α-gallium(III) oxide, Al at an interstitial site (Al_{i}), charge state +3, free-carrier scattering neglected, directionally averaged by PBEsol (partly with r2SCAN force constants) + T-matrix and Boltzmann transport (remark: the same calculation in r2SCAN missed its lab check on dopants that give free carriers; the defect's scattering is probably a little low) -> lattice thermal conductivity at 300 K (1e17 defects/cm³) 15.2 W/(m K), lattice thermal conductivity at 300 K (1e18 defects/cm³) 15.2 W/(m K), lattice thermal conductivity at 300 K (1e19 defects/cm³) 14.6 W/(m K), lattice thermal conductivity at 300 K (1e20 defects/cm³) 11.3 W/(m K), lattice thermal conductivity at 300 K (1e21 defects/cm³) 5.94 W/(m K)
monoclinic hafnia, N-for-O substitution (N_{O}), threefold O site, charge +4, 1 unpaired electron, N relaxed off the site, like an interstitial beside a vacancy, no free-carrier scattering, 1e20 defects/cm³, axes a < b < c by HSE06 (partly with r2SCAN force constants) + T-matrix and Boltzmann transport (remark: the same calculation in r2SCAN missed its lab check on dopants that give free carriers; the defect's scattering is probably a little low; leaves out scattering by the defect's spin or reorientation; the host's anharmonic force constants fit less well than usual) -> lattice thermal conductivity at 300 K (along a) 9.75 W/(m K), lattice thermal conductivity at 300 K (along b) 10.2 W/(m K), lattice thermal conductivity at 300 K (perpendicular to a and b) 8.55 W/(m K)
B3 aluminium phosphide, Ta-for-Al substitution (Ta_{Al}), defect charge +2, concentration 1e20 cm⁻³, carrier-phonon scattering not included by r2SCAN + T-matrix and Boltzmann transport (remark: this method missed its lab check on dopants that give free carriers; the defect's scattering is probably a little low) -> lattice thermal conductivity at 300 K (free paths limited by boundaries to 20 nm) 9.55 W/(m K), lattice thermal conductivity at 300 K (free paths limited by boundaries to 100 nm) 16.6 W/(m K), lattice thermal conductivity at 300 K (free paths limited by boundaries to 1000 nm) 23.1 W/(m K)
c-boron nitride, Al at an interstitial site (Al_{i}), defect charge +1, concentration 1e20 cm⁻³, carrier-phonon scattering not included by r2SCAN + T-matrix and Boltzmann transport (remark: this method missed its lab check on dopants that give free carriers; the defect's scattering is probably a little low) -> lattice thermal conductivity at 300 K (with only the defect's force-constant change, as if it had no mass) 244 W/(m K)
AlSb (space group F-43m), Mo on Al's site, charge +1, 2 unpaired electrons, no free-carrier scattering, 1e20 defects/cm³ by PBEsol (partly with r2SCAN force constants) + T-matrix and Boltzmann transport (remark: the same calculation in r2SCAN missed its lab check on dopants that give free carriers; the defect's scattering is probably a little low; leaves out scattering by the defect's spin or reorientation) -> lattice thermal conductivity at 300 K (with only the defect's force-constant change) 25.4 W/(m K)
ZnSe (zinc(II) selenide), Si-for-Zn substitution (Si_{Zn}), defect charge +2, concentration 1e20 cm⁻³, carrier-phonon scattering not included by r2SCAN + T-matrix and Boltzmann transport (remark: this method missed its lab check on dopants that give free carriers; the defect's scattering is probably a little low) -> lattice thermal conductivity at 300 K (with only the defect's force-constant change) 13.8 W/(m K)
α-Al2O3 (space group R-3c), interstitial Fe, charge +1, 3 unpaired electrons, no free-carrier scattering, 1e20 defects/cm³ by PBEsol (partly with r2SCAN force constants) + T-matrix and Boltzmann transport (remark: the same calculation in r2SCAN missed its lab check on dopants that give free carriers; the defect's scattering is probably a little low; leaves out scattering by the defect's spin or reorientation; sensitive to a small gap between the defect's levels) -> lattice thermal conductivity at 300 K (perpendicular to c) 25.9 W/(m K), lattice thermal conductivity at 300 K (along c) 26.7 W/(m K)
4H-silicon carbide, La-for-Si substitution (La_{Si}), neutral defect with 1 unpaired electron, at the Si k site of the 4H polytype, orientationally averaged by PBEsol (partly with r2SCAN force constants) + T-matrix and Boltzmann transport (remark: the same calculation in r2SCAN missed its lab check; leaves out scattering by the defect's spin or reorientation; from a small supercell, whose images affect the defect strongly; the force constants are rough; sensitive to a small gap between the defect's levels) -> lattice thermal conductivity at 300 K (1e17 defects/cm³) 419 W/(m K), lattice thermal conductivity at 300 K (1e18 defects/cm³) 388 W/(m K), lattice thermal conductivity at 300 K (1e19 defects/cm³) 280 W/(m K), lattice thermal conductivity at 300 K (1e20 defects/cm³) 113 W/(m K)
ZnO (zinc(II) oxide), Fe at an interstitial site (Fe_{i}), defects with charge +2 and 4 unpaired electrons, no phonon scattering by free carriers, mean over crystal directions by HSE06 (partly with r2SCAN force constants) + T-matrix and Boltzmann transport (remark: the same calculation in r2SCAN missed its lab check on dopants that give free carriers; the defect's scattering is probably a little low; leaves out scattering by the defect's spin or reorientation) -> lattice thermal conductivity at 300 K (1e17 defects/cm³) 54.0 W/(m K), lattice thermal conductivity at 300 K (1e18 defects/cm³) 53.2 W/(m K), lattice thermal conductivity at 300 K (1e19 defects/cm³) 47.4 W/(m K), lattice thermal conductivity at 300 K (1e20 defects/cm³) 28.5 W/(m K), lattice thermal conductivity at 300 K (1e21 defects/cm³) 10.4 W/(m K)
ZnInGaO4 (space group R3m), Co on In's site, ordered model, charge +1, 1 unpaired electron, no free-carrier scattering, averaged over directions by HSE06 (partly with r2SCAN force constants) + T-matrix and Boltzmann transport (remark: the same calculation in r2SCAN missed its lab check on dopants that give free carriers; the defect's scattering is probably a little low; leaves out scattering by the defect's spin or reorientation; the change in the bonds probably reaches beyond the atoms calculated; the real, disordered material conducts heat much less well) -> lattice thermal conductivity at 300 K (1e17 defects/cm³) 24.6 W/(m K), lattice thermal conductivity at 300 K (1e18 defects/cm³) 24.6 W/(m K), lattice thermal conductivity at 300 K (1e19 defects/cm³) 24.2 W/(m K), lattice thermal conductivity at 300 K (1e20 defects/cm³) 21.8 W/(m K), lattice thermal conductivity at 300 K (1e21 defects/cm³) 14.2 W/(m K)
AlN (aluminum nitride), Zr-for-Al substitution (Zr_{Al}), defects with charge -1 and 2 unpaired electrons, no phonon scattering by free carriers, mean over crystal directions by r2SCAN + T-matrix and Boltzmann transport (remark: this method missed its lab check on dopants that give free carriers; the defect's scattering is probably a little low; leaves out scattering by the defect's spin or reorientation) -> lattice thermal conductivity at 300 K (1e17 defects/cm³) 342 W/(m K), lattice thermal conductivity at 300 K (1e18 defects/cm³) 325 W/(m K), lattice thermal conductivity at 300 K (1e19 defects/cm³) 247 W/(m K), lattice thermal conductivity at 300 K (1e20 defects/cm³) 115 W/(m K), lattice thermal conductivity at 300 K (1e21 defects/cm³) 36.3 W/(m K)
c-boron arsenide, Ti-for-B substitution (Ti_{B}), Q = -1 e, N_unpaired = 2, Ti shifted off the lattice site (quasi-interstitial with adjacent vacancy), free-carrier scattering omitted, N_defect = 1 x 10^20 cm^-3 by HSE06 (partly with r2SCAN force constants) + T-matrix and Boltzmann transport (remark: the same calculation in r2SCAN missed its lab check on dopants that give free carriers; leaves out scattering by the defect's spin or reorientation; from a small supercell, whose images affect the defect strongly) -> lattice thermal conductivity at 300 K (with only the defect's mass change) 432 W/(m K), lattice thermal conductivity at 300 K (with only the defect's force-constant change) 101 W/(m K)